Calculated properties

At the r²SCAN level, a B-on-Ge substitution in monoclinic Ag2GeSeTe2 (space group Cm, monoclinic) (1 out of 6) shows an a-axis length of 7.471 Å, a cell length b of 13.08 Å, a c lattice constant of 7.002 Å, an average nearest-neighbor distance at the 4-coordinate dopant site of 2.212 Å and a change in cell volume per atom of -3.044 %. According to r²SCAN, an Al-on-Pt substitution (site 1 of 4) in tetragonal Pd2Pt9Ru (space group P4/mmm, tetragonal) (1 out of 18) has an a-axis length of 3.892 Å, a c lattice constant of 11.86 Å, an average nearest-neighbor distance at the 12-coordinate dopant site of 2.718 Å and a change in cell volume per atom of -0.515 %. At the r²SCAN level, Ga6Al2P5As3 (space group Pm) shows an a-axis length of 6.761 Å, a cell length b of 3.904 Å and a c lattice constant of 12.86 Å. At the r²SCAN level, TaWN2 (space group Cmc21) shows an a-axis length of 5.747 Å, a cell length b of 5.793 Å, a c lattice constant of 5.030 Å, a density of 15.58 g/cm^3, an average nearest-neighbor distance of 2.194 Å and a shortest interatomic distance of 2.192 Å. At the r²SCAN level, an Ag-on-Mg substitution in tetragonal CuIn4Mg (space group I4/mcm, tetragonal) (1 out of 4) shows an a-axis length of 6.873 Å, a c lattice constant of 11.14 Å, an average nearest-neighbor distance at the 10-coordinate dopant site of 2.942 Å and a change in cell volume per atom of -1.154 %. At the r2SCAN+D3(BJ) level, a P-on-Te substitution (site 4 of 4) in monoclinic Ga8S3SeTe4 (space group Pm, monoclinic) (1 out of 8) shows an a-axis length of 6.594 Å, a cell length b of 3.831 Å, a c lattice constant of 16.29 Å, an average nearest-neighbor distance at the 3-coordinate dopant site of 2.333 Å and a change in cell volume per atom of -2.951 %. At the r²SCAN level, a vanadium-on-Hf substitution (site 1 of 3) in monoclinic C6Hf5Sc (space group C2/m, monoclinic) (1 out of 20) shows an a-axis length of 5.665 Å, a cell length b of 9.801 Å, a c lattice constant of 5.665 Å, an average nearest-neighbor distance at the 6-coordinate dopant site of 2.223 Å and a change in cell volume per atom of -1.243 %. At the r2SCAN+rVV10 level, monoclinic GeSb4SnTe8 (space group C2/m, monoclinic) shows an a-axis length of 27.91 Å, a cell length b of 4.301 Å, a c lattice constant of 7.471 Å, a density of 6.320 g/cm^3, an average nearest-neighbor distance of 3.008 Å and a conventional unit-cell parameter β of 95.29 °.